Simulation summary

Compound & Symmetry & Functional & Remark & Energy of mixing from Zn4S3Se and Cd4S3Se in the Amm2 structure [meV/atom] \\
\hline
ordered Zn0.25Cd0.75S0.75Se0.25 & Amm2 & RPBE & doubtful: it includes the strain energy of another functional's geometry & 6.659 \\